Relaxed structures from a DFT study of the ligand transfer Cl* + Zn(CH3)2 → CH3* + ZnCl(CH3), which hands CH3 to a top Ni atom (originally bonded to 5 Cl) on NiCl2(10-14)

They can include metastable forms and reference structures, such as a clean host or a free molecule. Learned potentials proposed many of the starting structures, and made any amorphous part.

A slab (C2Cl48H6Ni24Zn, net moment 48 μB), relaxed in r2SCAN+rVV10 with the first 18 atoms held:
81
Lattice="12.4831 0 0 -4.6805 11.5724 0 0 0 25" pbc="T T F"
Cl 9.55 1.821 6
Cl 6.689 3.749 6
Cl 3.828 5.678 6
Cl 0.968 7.607 6
Cl -1.893 9.536 6
Cl 7.73 11.464 6
Cl 4.924 1.132 6.312
Cl 2.064 3.06 6.312
Cl -0.797 4.989 6.312
Cl 8.825 6.918 6.312
Cl 5.965 8.847 6.312
Cl 3.104 10.775 6.312
Ni 7.295 1.563 6.384
Ni 4.435 3.492 6.384
Ni 1.574 5.42 6.384
Ni -1.287 7.349 6.384
Ni 8.336 9.278 6.384
Ni 5.475 11.207 6.384
Ni 4.867 1.045 8.715
Cl 7.227 1.458 8.703
Ni 1.998 2.971 8.72
Cl 4.359 3.383 8.7
Ni -0.857 4.898 8.731
Cl 1.501 5.313 8.702
Cl 6.413 6.433 8.747
Ni 8.766 6.824 8.719
Cl -1.36 7.238 8.703
Cl 3.556 8.362 8.746
Ni 5.906 8.763 8.715
Cl 8.263 9.169 8.7
Ni 3.047 10.692 8.717
Cl 5.404 11.105 8.702
Cl 2.516 0.641 8.751
Cl -0.352 2.574 8.773
Cl 9.28 4.493 8.775
Cl 0.697 10.288 8.751
Ni 2.477 0.577 11.136
Cl 4.824 0.976 11.105
Cl 1.968 2.903 11.107
Cl -0.895 4.839 11.131
Ni 6.366 6.372 11.133
Cl 8.715 6.769 11.105
Ni 3.508 8.296 11.134
Cl 5.857 8.696 11.104
Ni 0.655 10.222 11.139
Cl 3.002 10.62 11.106
Cl 0.124 0.163 11.162
Ni -0.393 2.507 11.173
Cl 6.859 4.038 11.151
Ni 9.233 4.431 11.171
Cl 4.004 5.957 11.159
Cl 1.152 7.882 11.166
Cl -1.7 9.805 11.165
Cl 9.751 2.115 11.29
Ni 0.079 0.052 13.472
Ni 6.773 3.951 13.458
Ni 3.931 5.86 13.477
Cl 6.291 6.301 13.549
Ni 1.085 7.783 13.485
Cl 3.452 8.214 13.547
Ni -1.761 9.702 13.482
Cl 2.442 0.483 13.552
Cl -0.364 2.394 13.571
Cl 9.113 4.412 13.566
Cl 0.606 10.137 13.555
Cl 7.322 1.714 13.724
Ni 9.697 2.055 13.759
Cl 5.602 11.303 13.78
Cl 4.533 3.675 13.873
Cl 1.683 5.597 13.875
Cl -1.164 7.518 13.877
Cl 8.469 9.443 13.877
H 10.533 3.079 15.554
Zn 8.733 0.716 15.751
H 3.071 9.986 15.818
C 9.833 2.389 16.022
H 9.076 3.014 16.505
C 3.022 10.844 16.489
H 1.977 11.142 16.591
H 10.433 1.898 16.8
H 3.393 10.538 17.468

A slab (C2Cl48H6Ni24Zn, net moment 48 μB), relaxed in r2SCAN+rVV10 with the first 18 atoms held:
81
Lattice="12.4831 0 0 -4.6805 11.5724 0 0 0 25" pbc="T T F"
Cl 9.55 1.821 6
Cl 6.689 3.749 6
Cl 3.828 5.678 6
Cl 0.968 7.607 6
Cl -1.893 9.536 6
Cl 7.73 11.464 6
Cl 4.924 1.132 6.312
Cl 2.064 3.06 6.312
Cl -0.797 4.989 6.312
Cl 8.825 6.918 6.312
Cl 5.965 8.847 6.312
Cl 3.104 10.775 6.312
Ni 7.295 1.563 6.384
Ni 4.435 3.492 6.384
Ni 1.574 5.42 6.384
Ni -1.287 7.349 6.384
Ni 8.336 9.278 6.384
Ni 5.475 11.207 6.384
Ni 4.869 1.044 8.721
Cl 7.227 1.456 8.702
Ni 2.003 2.971 8.717
Cl 4.365 3.383 8.7
Ni -0.859 4.9 8.719
Cl 1.501 5.309 8.699
Ni 8.764 6.826 8.718
Cl -1.361 7.24 8.699
Ni 5.905 8.758 8.721
Cl 8.26 9.17 8.7
Ni 3.047 10.688 8.723
Cl 5.403 11.1 8.702
Cl 2.519 0.644 8.751
Cl -0.351 2.57 8.756
Cl 9.276 4.496 8.761
Cl 6.413 6.429 8.754
Cl 3.557 8.36 8.757
Cl 0.698 10.289 8.758
Ni 2.478 0.581 11.143
Cl 4.825 0.981 11.113
Ni -0.391 2.511 11.141
Cl 1.966 2.906 11.103
Cl -0.894 4.84 11.108
Ni 6.37 6.365 11.147
Cl 8.718 6.771 11.104
Ni 3.512 8.295 11.15
Cl 5.861 8.693 11.112
Ni 0.657 10.225 11.149
Cl 3.005 10.623 11.114
Cl 0.123 0.169 11.163
Cl 9.738 2.102 11.235
Cl 6.871 4.028 11.176
Ni 9.234 4.437 11.152
Cl 4.01 5.954 11.174
Cl 1.155 7.882 11.172
Cl -1.702 9.813 11.17
Ni 0.061 0.064 13.478
Cl -0.395 2.445 13.544
Ni 6.812 3.934 13.495
Cl 9.179 4.409 13.542
Ni 3.943 5.849 13.493
Ni 1.087 7.779 13.49
Ni -1.767 9.706 13.487
Cl 2.425 0.495 13.557
Ni 9.7 2.048 13.608
Cl 6.309 6.29 13.559
Cl 3.453 8.209 13.562
Cl 0.599 10.138 13.561
Cl 5.621 11.382 13.85
Cl 7.426 1.767 13.916
Cl 4.553 3.668 13.88
Cl 1.686 5.591 13.887
Cl -1.166 7.519 13.882
Cl 8.462 9.451 13.868
H 10.045 1.728 15.788
H 2.108 2.67 15.871
H 9.825 3.501 16.006
C 10.269 2.598 16.429
Zn -0.303 2.811 16.578
C 1.589 3.014 16.769
H 1.846 4.067 16.911
H 9.754 2.392 17.37
H 1.977 2.455 17.623

A slab (CCl47H3Ni24, net moment 47.3 μB), relaxed in r2SCAN+rVV10 with the first 18 atoms held:
75
Lattice="12.4831 0 0 -4.6805 11.5724 0 0 0 25" pbc="T T F"
Cl 9.55 1.821 6
Cl 6.689 3.749 6
Cl 3.828 5.678 6
Cl 0.968 7.607 6
Cl -1.893 9.536 6
Cl 7.73 11.464 6
Cl 4.924 1.132 6.312
Cl 2.064 3.06 6.312
Cl -0.797 4.989 6.312
Cl 8.825 6.918 6.312
Cl 5.965 8.847 6.312
Cl 3.104 10.775 6.312
Ni 7.295 1.563 6.384
Ni 4.435 3.492 6.384
Ni 1.574 5.42 6.384
Ni -1.287 7.349 6.384
Ni 8.336 9.278 6.384
Ni 5.475 11.207 6.384
Cl 2.523 0.647 8.748
Ni 4.871 1.05 8.714
Cl 7.227 1.463 8.701
Ni 2 2.973 8.721
Cl 4.36 3.388 8.699
Ni -0.864 4.894 8.733
Cl 1.497 5.312 8.705
Cl 6.407 6.434 8.748
Ni 8.763 6.815 8.719
Cl -1.361 7.233 8.704
Cl 3.551 8.365 8.749
Ni 5.906 8.765 8.708
Cl 8.266 9.164 8.701
Cl 0.696 10.292 8.747
Ni 3.048 10.696 8.71
Cl 5.405 11.104 8.7
Cl -0.349 2.572 8.776
Cl 9.276 4.484 8.765
Cl 0.146 0.164 11.143
Ni 2.484 0.579 11.138
Cl 4.83 0.982 11.108
Cl 1.972 2.907 11.11
Cl 6.839 4.022 11.149
Cl -0.92 4.821 11.14
Ni 6.366 6.39 11.136
Cl 8.714 6.741 11.111
Ni 3.511 8.31 11.134
Cl 5.856 8.718 11.087
Ni 0.651 10.22 11.131
Cl 2.995 10.633 11.1
Ni -0.39 2.498 11.181
Ni 9.21 4.389 11.161
Cl 4.011 5.972 11.185
Cl 1.156 7.881 11.16
Cl -1.697 9.806 11.155
Cl 9.743 2.078 11.262
Ni 6.745 4.201 13.443
Ni 0.083 0.027 13.454
Ni 3.947 5.923 13.506
Ni 1.084 7.785 13.479
Ni -1.758 9.693 13.471
Cl 0.605 10.144 13.547
Cl 2.444 0.476 13.552
Cl -0.347 2.394 13.588
Cl 9.022 4.263 13.573
Cl 6.284 6.473 13.562
Cl 3.433 8.257 13.551
Ni 9.828 1.95 13.734
Cl 5.64 11.264 13.701
Cl 4.621 3.734 13.939
Cl 1.711 5.607 13.887
Cl -1.158 7.507 13.863
Cl 8.484 9.418 13.853
H 8.358 1.79 15.72
C 9.438 1.962 15.653
H 9.698 2.939 16.06
H 9.976 1.161 16.154

A slab (C2Cl48H6Ni24Zn, net moment 48 μB), relaxed in r2SCAN+rVV10 with the first 18 atoms held:
81
Lattice="12.4831 0 0 -4.6805 11.5724 0 0 0 25" pbc="T T F"
Cl 9.55 1.821 6
Cl 6.689 3.749 6
Cl 3.828 5.678 6
Cl 0.968 7.607 6
Cl -1.893 9.536 6
Cl 7.73 11.464 6
Cl 4.924 1.132 6.312
Cl 2.064 3.06 6.312
Cl -0.797 4.989 6.312
Cl 8.825 6.918 6.312
Cl 5.965 8.847 6.312
Cl 3.104 10.775 6.312
Ni 7.295 1.563 6.384
Ni 4.435 3.492 6.384
Ni 1.574 5.42 6.384
Ni -1.287 7.349 6.384
Ni 8.336 9.278 6.384
Ni 5.475 11.207 6.384
Cl 2.519 0.642 8.748
Ni 4.869 1.045 8.714
Cl 7.226 1.458 8.702
Ni 1.999 2.971 8.72
Cl 4.361 3.384 8.7
Ni -0.857 4.899 8.731
Cl 1.499 5.312 8.703
Cl 6.414 6.43 8.75
Ni 8.767 6.824 8.719
Cl -1.36 7.24 8.702
Ni 5.905 8.761 8.716
Cl 8.262 9.168 8.7
Cl 0.698 10.287 8.748
Ni 3.048 10.69 8.716
Cl 5.403 11.103 8.703
Cl -0.352 2.572 8.773
Cl 9.282 4.494 8.77
Cl 3.557 8.358 8.751
Ni 2.479 0.575 11.134
Cl 4.825 0.975 11.103
Cl 1.967 2.902 11.108
Cl -0.896 4.839 11.13
Ni 6.368 6.371 11.136
Cl 8.717 6.769 11.106
Ni 3.51 8.294 11.139
Cl 5.858 8.695 11.105
Ni 0.655 10.219 11.134
Cl 3 10.621 11.104
Cl 0.129 0.158 11.154
Ni -0.393 2.504 11.171
Cl 6.863 4.035 11.159
Ni 9.234 4.432 11.168
Cl 4.009 5.954 11.169
Cl 1.154 7.879 11.167
Cl -1.7 9.803 11.16
Cl 9.75 2.116 11.286
Ni 0.079 0.045 13.462
Cl 2.442 0.48 13.55
Ni 6.782 3.953 13.469
Ni 3.935 5.863 13.486
Ni 1.088 7.781 13.487
Ni -1.763 9.699 13.477
Cl 0.601 10.137 13.546
Cl -0.37 2.386 13.57
Cl 9.12 4.415 13.564
Cl 6.298 6.304 13.552
Cl 3.451 8.22 13.553
Cl 5.602 11.288 13.735
Cl 7.329 1.716 13.751
Ni 9.705 2.043 13.753
Cl 4.545 3.68 13.897
Cl 1.687 5.598 13.884
Cl -1.162 7.517 13.877
Cl 8.469 9.438 13.874
H 10.369 3.184 15.544
Zn 8.782 0.666 15.736
C 9.927 2.308 16.016
H 2.131 10.714 16.046
H 3.645 9.829 16.291
H 10.749 1.819 16.55
C 3.124 10.766 16.494
H 9.226 2.727 16.749
H 3.01 10.872 17.574

A slab (C2Cl48H6Ni24Zn, net moment 48 μB), relaxed in r2SCAN+rVV10 with the first 18 atoms held:
81
Lattice="12.4831 0 0 -4.6805 11.5724 0 0 0 25" pbc="T T F"
Cl 9.55 1.821 6
Cl 6.689 3.749 6
Cl 3.828 5.678 6
Cl 0.968 7.607 6
Cl -1.893 9.536 6
Cl 7.73 11.464 6
Cl 4.924 1.132 6.312
Cl 2.064 3.06 6.312
Cl -0.797 4.989 6.312
Cl 8.825 6.918 6.312
Cl 5.965 8.847 6.312
Cl 3.104 10.775 6.312
Ni 7.295 1.563 6.384
Ni 4.435 3.492 6.384
Ni 1.574 5.42 6.384
Ni -1.287 7.349 6.384
Ni 8.336 9.278 6.384
Ni 5.475 11.207 6.384
Ni 4.869 1.05 8.72
Cl 7.224 1.462 8.702
Ni 2.003 2.973 8.726
Cl 4.365 3.388 8.704
Ni -0.86 4.894 8.721
Cl 1.5 5.311 8.702
Ni 8.765 6.827 8.719
Cl -1.359 7.236 8.7
Ni 5.906 8.758 8.715
Cl 8.265 9.169 8.699
Ni 3.048 10.693 8.713
Cl 5.404 11.102 8.699
Cl 2.521 0.646 8.76
Cl -0.346 2.569 8.767
Cl 9.267 4.496 8.76
Cl 6.417 6.424 8.768
Cl 3.554 8.362 8.751
Cl 0.697 10.292 8.751
Ni 2.475 0.58 11.15
Cl 4.831 0.98 11.115
Cl 1.959 2.904 11.117
Ni 9.232 4.436 11.141
Cl -0.901 4.833 11.11
Cl 8.73 6.774 11.106
Ni 3.513 8.303 11.139
Cl 5.86 8.713 11.097
Ni 0.653 10.222 11.137
Cl 3.001 10.627 11.103
Cl 0.125 0.156 11.17
Cl 9.729 2.106 11.192
Ni -0.401 2.496 11.169
Cl 4.015 5.971 11.175
Ni 6.377 6.387 11.162
Cl 1.154 7.883 11.166
Cl -1.697 9.808 11.167
Cl 6.882 4.053 11.302
H 6.981 2.233 13.445
Ni 0.067 0.032 13.489
Ni 9.631 1.875 13.532
Ni 3.945 5.891 13.49
Ni 1.091 7.779 13.484
Ni -1.756 9.706 13.484
Cl 2.436 0.487 13.558
H 7.433 0.598 13.593
Cl -0.441 2.382 13.572
Cl 9.226 4.442 13.559
Cl 6.302 6.421 13.557
Cl 3.441 8.237 13.555
Cl 0.603 10.139 13.555
Ni 6.849 4.115 13.722
Cl 4.57 3.721 13.874
Cl 1.694 5.598 13.882
Cl -1.156 7.514 13.89
Cl 8.499 9.415 13.886
Cl 5.663 11.243 13.872
C 7.735 1.584 13.958
H 7.534 1.616 15.032
H -0.768 4.775 15.94
Cl 7.111 4.272 16.102
Zn 9.242 4.728 16.139
C -1.461 5.076 16.727
H -1.34 6.144 16.908
H -1.235 4.53 17.642
